DFT results

compound	case	method	remark	O 1s binding energy (referenced to the vacuum level of the adsorbate-free surface, calibrated to one measured line) [eV]	O 1s BE shift from the substrate signal [eV]
hydroxylated (0001) surface of wurtzite ZnO with 5.6 bridging OH groups per nm²	surface O atom (bonded to H and Zn, and to In of the adsorbate; donating an H bond to O; 0.6 Å above the adsorbate-free surface's top heavy atom) beside the adsorbed product of the step O-InEt2* + H2O → O-InEt(OH)* + C2H6 (earlier: InEt3 binds at O-H and loses Et as C2H6), areal coverage of 0.92 per square nanometer	PBEsol ΔSCF on r²SCAN+rVV10 geometries	its lab check passed, but had no case like this; the slab has an unscreened polarization field; the slab's own field lowers the top's lines by roughly 0.2 eV against the substrate's; the product may have lower forms	534.52	0.99
α-cristobalite SiO2(101) surface with 4.9 single silanol groups per nm²	surface O atom (bonded to 2 Si, and to La of the adsorbate; 1.7 Å below the adsorbate-free surface's top heavy atom) beside the adsorbed product of the step O-La(C5H5)2* + O3 → O-La(C5H5)(C5H5O3)* (earlier: LaCp3 binds at O-H and loses Cp as CpH), areal coverage of 0.61 per square nanometer	HSE06 ΔSCF on r²SCAN+rVV10 geometries	its lab check passed, but had no case like this; the product may have lower forms	538.42	0.47